Compound  Symmetry  Case  Functional  Remark  Density of states within about 0.2 eV of the Fermi level [states/eV per atom]
ordered W0.5Mo0.5Si2  Imma  (110) surface plane, 3.9 Å thin film  DFT (PBEsol)  doubtful  0.374
TiAu4  I4/m  -  DFT (PBEsol)  doubtful  0.476